Simulation summary

Formula, Space group, Functional, Temperature from which it is stable by SCPH in a potential corrected to r2SCAN [K], "Anharmonicity σ, without zero-point motion, at 300 K by SCPH in a potential corrected to r2SCAN", Static frequency of the softest mode that doubles the cell at 300 K by SCPH in a potential corrected to r2SCAN [cm⁻¹], Static frequency of the lowest optical mode at Γ at 300 K by SCPH in a potential corrected to r2SCAN [cm⁻¹], "Static frequency of the lowest optical mode at Γ, if it's polar, at 300 K by SCPH in a potential corrected to r2SCAN [cm⁻¹]", Lowest static frequency in the superlattice at 300 K by SCPH in a potential corrected to r2SCAN [cm⁻¹]
TlTbSe2, R-3m, "self-consistent phonons (a learned potential corrected by r2SCAN+rVV10, on DFT's structure as the potential relaxed it when warm)", 0.0, 0.24, 33, 43, 43, 27
KNbS2, R3m, "self-consistent phonons (a learned potential corrected by r2SCAN, on DFT's structure as the potential relaxed it when warm)", 0.0, 0.16, 54, 113, 113, 54